Calculated properties

Q: What does RPBE//r²SCAN+rVV10 give for the etch step (*Ge)GeH2F + H(g) → *Ge• + GeH3F(g) (H• breaking the last Ge-Ge back bond) on Ge(111) with every top Ge atom bearing a single H (1.25 nm² cell) (remark: r2SCAN+rVV10 missed its lab check on barriers; semilocal DFT tends to lower or remove radicals' barriers)?
A: The activation barrier (from the adsorbed state) is 0.13 eV, the transition-state energy (relative to the separated reactants) is 0.17 eV, the reverse barrier (from the adsorbed products) is 1.45 eV and the overall barrier (largest rise from any state to a later one, desorption included) is 0.17 eV.

Task: estimate the rev-vdW-DF2//r²SCAN+rVV10 result for the reaction O-SnMe(NMe2)2* + H2O → O-SnMe(NMe2)(OH)* + HNMe2 (co-reactant's ligand exchange; following O-H* + SnMe(NMe2)3 → O-SnMe(NMe2)2* + HNMe2; the grafted Sn is bonded to one O and one OH of the surface) on β-phase Ga2O3(010) surface after hydroxylation, with areal densities of 5.8 nm⁻² for terminal OH and 5.8 nm⁻² for bridging OH (1.37 nm² cell) (remark: r2SCAN+rVV10 missed its lab check on barriers; a higher saddle may lie on the way; the barrier may be largely the molecule's release from another site).
Answer: activation barrier (from the adsorbed state) 0.70 eV, transition-state energy (relative to the separated reactants) 0.01 eV and reverse barrier (from the adsorbed products) 0.60 eV

Q: What does HSE06-D3(BJ)//r²SCAN+rVV10 give for the reaction N-H* + N-Ga(NH2)2* → (N)2Ga(NH2)* + NH3 (condensation; following N-H* + GaMe3 → N-GaMe2* + CH4 and then N-GaMe2* + NH3 → N-GaMe(NH2)* + CH4 and then N-GaMe(NH2)* + NH3 → N-Ga(NH2)2* + CH4; the grafted Ga is bonded to one N and one NH2 of the surface) on AlN(10-10) fully covered by NH2 on the top Al sites and H on the top N sites, one per site (0.93 nm² cell) (remark: not checked against measurements)?
A: The activation barrier is 0.86 eV, the reverse barrier (from the adsorbed products) is 0.42 eV and the overall barrier (largest rise from any state to a later one, desorption included) is 1.96 eV.

Task: estimate the r²SCAN+rVV10 result for the ligand transfer F* + AlCl3 → Cl* + AlFCl2, which hands Cl to the added Zr atom (originally bonded to 6 F) on β-ZrF4(100) + 1 ZrF4 unit (1.54 nm² cell) (remark: this method missed its lab check on barriers; a lower path may exist).
Answer: activation barrier (from the adsorbed state) 0.77 eV, transition-state energy (relative to the separated reactants) -1.22 eV, reverse barrier (from the adsorbed products) 0.17 eV and overall barrier (largest rise from any state to a later one, desorption included) 2.06 eV

Q: What does RPBE//r²SCAN+rVV10 give for the reaction O-AlMe(OiPr)* + OH → O-Al(OH)(OiPr)* + Me (ligand's substitution by a radical; following O-H* + AlMe2(OiPr) → O-AlMe(OiPr)* + CH4; the grafted Al is bonded to one O and one OH of the surface) on α-cristobalite SiO2(101) with 4.9 single silanols per nm² (1.63 nm² cell) (remark: not checked against measurements; a barrierless path may exist; an electron probably moves on adsorption; the saddle may be that of another motion; the surface has already gained unpaired spins)?
A: The activation barrier (from the adsorbed state) is 0.53 eV.

Q: What does rev-vdW-DF2//r²SCAN+rVV10 give for the ligand transfer F* + BCl3 → Cl* + BFCl2, which hands Cl to a top Zn atom (originally bonded to 4 F and 1 O; already with 1 Cl in place of as many F) on fluorinated (10-10)-oriented wurtzite ZnO, fluorine areal density 11.9×10¹⁴ cm⁻² (1.34 nm² cell) (remark: r2SCAN+rVV10 missed its lab check on barriers; a barrierless path may exist; the saddle covers only part of the step; the surface is metastable, as it has a lower form)?
A: The activation barrier (from the start of the path) is 0.11 eV, the transition-state energy (relative to the separated reactants) is -0.25 eV and the reverse barrier (from the adsorbed products) is 1.01 eV.

Task: estimate the rev-vdW-DF2//r²SCAN+rVV10 result for the reaction Ga-N-H* + AlMe3 → Ga-N-AlMe2* + CH4 (next cycle's ligand exchange; following N-H* + GaMe3 → N-GaMe2* + CH4 and then N-GaMe2* + NH3 → N-GaMe(NH2)* + CH4 and then N-GaMe(NH2)* + NH3 → N-Ga(NH2)2* + CH4; the grafted Ga is bonded to one N and one NH2 of the surface) on β-Si3N4(0001) with 6.0 NH2 and 6.0 NH per nm² (1.50 nm² cell) (remark: r2SCAN+rVV10 missed its lab check on barriers).
Answer: activation barrier (from the adsorbed state) 1.44 eV, transition-state energy (relative to the separated reactants) -0.24 eV and reverse barrier (from the adsorbed products) 1.11 eV

Q: What does HSE06-D3(BJ)//r²SCAN+rVV10 give for the reaction NH3(g) + Cl* → NH2* + HCl(g) (exchange with a surface group; the molecule's H atom bonds to the surface group's Cl atom, and the rest of the molecule stays on the surface) at a surface Ga atom on (11-20) face of GaN, otherwise bare (a neighbouring N bears H, 1.14 nm² cell) (remark: not checked against measurements; no saddle was found; the barrier may be largely the molecule's release from another site)?
A: The activation barrier (from the adsorbed state) is 2.96 eV.

Q: What does r²SCAN on r²SCAN+rVV10 geometries give for the reaction Si-O + HF → Si-F + H-O of one molecule with one Si-O bond in glassy La2Si2O7 (at one 1.61 Å bond picked for a low transition state, with the attacked Si bonded to 4 O, and the leaving O to 1 Si and 2 La at angles of 121° and 125° to the bond) (remark: barely checked against measurements; a learned potential made the glass; other bonds change too; probably about 0.2 eV too low, to judge by coupled cluster on molecules; the search is unsure in glasses with a metal; includes the molecule's move from another atom, where it may react more easily; next to no barrier is left with zero-point energy; the attacked bond doesn't fully break)?
A: The activation barrier (from the molecule's lowest state beside the bond) is 0.02 eV.

Task: estimate the HSE06-D3(BJ)//r²SCAN+rVV10 with a CCSD(T) cluster correction result for the etch step (*Si)(*SiH)2Si(CH3) + HF(g) → (*Si)(*SiH)SiF(CH3) + *SiH2 (HF breaking the Si-Si chain bond) on Si(110), with one H on each top Si atom (1.25 nm² cell) (remark: r2SCAN+rVV10 missed its lab check on barriers).
Answer: activation barrier (from the adsorbed state) 2.38 eV, transition-state energy (relative to the separated reactants) 2.25 eV and reverse barrier 1.98 eV

Task: estimate the r²SCAN+rVV10 result for the reaction SnH3* → SnH2* + H* (decomposition of an adsorbed fragment; the group's H moves to a surface Si atom that is three or more bonds from its site, and its Sn atom bonds to a surface Si atom that is two bonds from its site) at the two atoms of one dimer (Si-SnH3 and Si-H) on otherwise bare Si0.5Ge0.5(001)-2×1 surface, biaxially strained by −2.0% to match the in-plane lattice of Si (2.36 nm² cell) (remark: this method missed its lab check on barriers; a state with two lone dangling bonds may have a lower, spin-polarized form; one random arrangement of the alloy).
Answer: activation barrier 0.30 eV and reverse barrier 1.43 eV

Q: What does rev-vdW-DF2//r²SCAN+rVV10 give for the reaction O-H* + SiMe(OMe)3 → O-SiMe(OMe)2* + MeOH (first ligand exchange) on hydroxylated α-phase Al2O3(0001) at 15.3 bridging OH per nm² (1.37 nm² cell) (remark: r2SCAN+rVV10 missed its lab check on barriers; the saddle may be that of another motion)?
A: The activation barrier (from the adsorbed state) is 0.86 eV, the transition-state energy (relative to the separated reactants) is 0.04 eV, the reverse barrier (from the adsorbed products) is 1.02 eV and the overall barrier (largest rise from any state to a later one, desorption included) is 0.86 eV.

Task: estimate the RPBE//r²SCAN+rVV10 result for the etch step *RuO2 + *F → RuO2F(g) (the Ru is an adatom, and takes F from the terrace) on Ru(0001) with 4.0 F per nm² on its terrace (1.01 nm² cell) (remark: not checked against measurements; a lower path may exist; a structure isn't fully relaxed; the products lie above the transition state; the saddle covers only part of the step).
Answer: activation barrier 0.42 eV

Q: What does ωB97M-V//r²SCAN+rVV10 give for the reaction O-H* + TiCp2Cl2 → O-Ti(C5H5)2Cl* + HCl (first ligand exchange) on anatase TiO2(001) surface hydroxylated with 4.7 singly coordinated (terminal) OH per nm² (1.28 nm² cell) (remark: r2SCAN+rVV10 missed its lab check on barriers; a lower path may exist)?
A: The activation barrier (from the adsorbed state) is 1.21 eV, the transition-state energy (relative to the separated reactants) is 0.23 eV and the reverse barrier (from an intermediate) is 1.58 eV.

Q: What does RPBE//r²SCAN+rVV10 give for the reaction HfCl3* → HfCl2* + Cl* (further dissociation; following HfCl4 → HfCl3* + Cl*; the grafted Hf is bonded to two O of the surface) on bare m-HfO2(-111) (1.31 nm² cell) (remark: not checked against measurements)?
A: The activation barrier (largest rise from a minimum to a saddle) is 0.71 eV.

Q: What does r²SCAN+rVV10 give for the reaction Ti(NMe2)4 → Ti(NMe2)3* + NMe2* (dissociative adsorption) on bare m-ZrO2(-111) (1.33 nm² cell) (remark: this method missed its lab check on barriers; a higher saddle may lie on the way)?
A: The activation barrier (from the adsorbed state) is 0.82 eV, the transition-state energy (relative to the separated reactants) is -2.22 eV, the reverse barrier is 0.03 eV and the overall barrier (largest rise from any state to a later one) is 0.82 eV.

Q: What does HSE06-D3(BJ)//r²SCAN+rVV10 give for the reaction GaCl3(g) + H* → GaCl2* + HCl(g) (exchange with a surface group; the molecule's Cl atom bonds to the surface group's H atom, and the rest of the molecule stays on the surface) at a surface P atom on InP(001)-2×2:H (one H on each dimer, 1.39 nm² cell) (remark: not checked against measurements; the saddle may be that of another motion)?
A: The activation barrier (from the adsorbed state) is 1.89 eV, the transition-state energy (relative to the separated reactants) is -0.20 eV, the reverse barrier (from the adsorbed products) is 0.10 eV and the overall barrier (largest rise from any state to a later one, desorption included) is 2.21 eV.

Task: estimate the r²SCAN+rVV10 result for the reaction O-H* + W(NtBu)2(NMe2)2 → O-W(NtBu)2(NMe2)* + HNMe2 (first ligand exchange) on amorphous InGaZnO4 with a surface OH density of 6.9 nm⁻² (1.16 nm² cell) (remark: this method missed its lab check on barriers; crowded by its periodic images; one patch of a glass that a learned potential made).
Answer: activation barrier (from the adsorbed state) 0.27 eV, transition-state energy (relative to the separated reactants) -1.24 eV and reverse barrier (from the adsorbed products) 0.65 eV

Q: What does r²SCAN+rVV10 give for the ligand transfer F* + SiCl3(CH3) → Cl* + SiFCl2(CH3), which hands Cl to a top La atom (originally bonded to 9 F) on LaF3(0001) surface (1.33 nm² cell) (remark: this method missed its lab check on barriers; other bonds change too)?
A: The activation barrier (from the adsorbed state) is 0.26 eV, the transition-state energy (relative to the separated reactants) is -0.38 eV, the reverse barrier (from the adsorbed products) is 0.95 eV and the overall barrier (largest rise from any state to a later one, desorption included) is 0.71 eV.

Q: What does rev-vdW-DF2//r²SCAN+rVV10 give for the reaction O-H* + O-AlMeCl* → (O)2AlCl* + CH4 (later ligand exchange; following O-H* + AlMe2Cl → O-AlMeCl* + CH4; the grafted Al is bonded to one O and one OH of the surface) on hexagonal La2O3(0001) hydroxylated to 10.0 OH/nm² (1.20 nm² cell) (remark: r2SCAN+rVV10 missed its lab check on barriers)?
A: The activation barrier is 1.76 eV and the reverse barrier (from the adsorbed products) is 0.93 eV.

Task: estimate the r²SCAN+rVV10 result for the etch step (*O)2Si(OH)2 + H2O(g) → (*O)Si(OH)3 + *OH (H2O breaking the Si-O back bond, with a neighbouring group of the surface as the proton's relay; once the site has reacted with 1 H2O) on amorphous Si2N2O with 1.7 NH2, 3.4 OH and 3.4 NH per nm² (at the Si that starts bonded to O at 1.60, O at 1.63, O at 1.63 and O at 1.63 Å, whose 1.63 Å bond breaks, 1.18 nm² cell) (remark: this method missed its lab check on barriers; its edge-sharing tetrahedra may be unusually reactive; one patch of a glass that a learned potential made; one site of one small amorphous model; the surface is metastable, as it has a lower form).
Answer: activation barrier (from the adsorbed state) 1.16 eV, transition-state energy (relative to the separated reactants) 0.37 eV, reverse barrier (from an intermediate) 0.88 eV and overall barrier (largest rise from any state to a later one) 1.16 eV

Q: What does ωB97M-V//r²SCAN+rVV10 give for the reaction O-H* + O-AlEt2* → (O)2AlEt* + C2H6 (later ligand exchange; following O-H* + AlEt3 → O-AlEt2* + C2H6; the grafted Al is bonded to one O and one OH of the surface) on amorphous Ta2O5 with 4.7 OH/nm² (1.27 nm² cell) (remark: r2SCAN+rVV10 missed its lab check on barriers; one patch of a glass that a learned potential made)?
A: The activation barrier is 1.17 eV and the reverse barrier (from the adsorbed products) is 1.78 eV.